Simulation summary

According to DFT-HSE06, Mg3WO6 [P21/c] has a formation energy of -2.53 eV per atom. At the optB88-vdW level, RhAuGa3 [C2/m] (remark: doubtful: it includes the strain energy of another functional's geometry) shows a formation energy of -0.27 eV per atom. According to DFT-PBEsol, Cd2SnPbPAs3 [P1, No. 1] has a formation energy of 0.00 eV per atom. According to optB88-vdW, Sr3Au4Cu2 [C2/m] (remark: doubtful: it includes the strain energy of another functional's geometry) has a formation energy of -0.65 eV per atom. At the DFT-r2SCAN level, La6AgAuO12 [C2/m, No. 12] shows a formation energy of -2.96 eV per atom. According to OFR2, MgIn2Y3Zn3 [Amm2, No. 38] (remark: doubtful: it includes the strain energy of another functional's geometry) has a formation energy of -0.47 eV per atom. According to TM, WReSSe3 [Pmn2_1, No. 31] (remark: doubtful: it includes the strain energy of another functional's geometry) has a formation energy of -0.43 eV per atom. According to PET-OMAD-S (machine-learned potential), Tl3AsSeS2 [Cm, No. 8] has a formation energy of -0.28 eV per atom. According to PET-OMat-S (machine-learned potential), Ba4Zn2Bi3Sb [Cm, No. 8] has a formation energy of -0.73 eV per atom. According to rSCAN, Hf3Ru2NiGa2Al [Amm2, No. 38] (remark: doubtful: it includes the strain energy of another functional's geometry) has a formation energy of -0.68 eV per atom. At the DFT (LDA) level, MgZrSb [P4/nmm, No. 129] (remark: doubtful: it includes the strain energy of another functional's geometry) shows a formation energy of -0.59 eV per atom. At the DFT-PBEsol level, Zr2Ti4VN7 [Imm2] shows a formation energy of -1.75 eV per atom. According to DFT-r2SCAN, Hf3Ir3Co3AlIn2 [Imm2, No. 44] has a formation energy of -0.67 eV per atom. At the OFR2 level, Na6LaLuAs4 [C2/m, No. 12] (remark: doubtful: it includes the strain energy of another functional's geometry) shows a formation energy of -0.75 eV per atom. At the r²SCAN+rVV10 level, Fe6In2SnPb3 [Imm2, No. 44] (remark: not the ground state; doubtful: it includes the strain energy of another functional's geometry) shows a formation energy of 0.21 eV per atom. At the SevenNet-l3i5 (machine-learned potential) level, Ni4ZrTi3 [I4/mmm, No. 139] shows a formation energy of -0.36 eV per atom.